Simulation summary

formula; system; functional; effective coordination number of Sc; average bond length of Sc [Å]; effective coordination number of Hf; average bond length of Hf [Å]; effective coordination number of O; average bond length of O [Å]
antipolar Pbca-HfO₂ with 6.25% of the host cations replaced by scandium and 1.56% of the oxygen sites left vacant to compensate; in-plane lattice fixed to the polar phase's (001) plane at +2% biaxial strain, most stable orientation of this phase, one Hf₃₀Sc₂O₆₃ special quasirandom structure; r2SCAN+rVV10; 6.3; 2.156; 6.7; 2.143; 3.4; 2.142